Electron transport in dibarium trisilicate (Ba2Si3O8) (space group P21, No. 4) was studied in r2SCAN with spin–orbit coupling, where its Seebeck coefficient at 600 K (doping 1e+18 per cm³) equals -488 μV/K, its Seebeck coefficient at 600 K (doping 1e+19 per cm³) equals -292 μV/K and its Seebeck coefficient at 600 K (doping 1e+20 per cm³) equals -118 μV/K.

TmP (space group Fm-3m) was studied in r2SCAN with spin–orbit coupling (remark: The undoped crystal's own electrons and holes change the coefficient by 10 μV/K or more up to 10²¹ per cm³ at 300 K, up to 10²¹ at 600 K and up to 10²¹ at 900 K, and the second set's often at heavier doping and lower temperature too. Those values, of which some even have their sign reversed, hang on the overlap, and on giving electrons and holes the same relaxation time. r2SCAN can close a real gap. In the DFT code and without spin-orbit coupling, HSE06 gives these bands no gap), where its undoped Seebeck coefficient (300 K) equals -5 μV/K, its undoped Seebeck coefficient (600 K) equals -9 μV/K and its undoped Seebeck coefficient (900 K) equals -13 μV/K.